Calculated properties

Q: What does r²SCAN give for YTaO4 (space group P21)?
A: The shortest distance from Ta to another atom is 1.965 Å.

Task: estimate the GGA-PBEsol result for monoclinic LaTaO4 (space group P21/c).
Answer: shortest distance from Ta to another atom 1.919 Å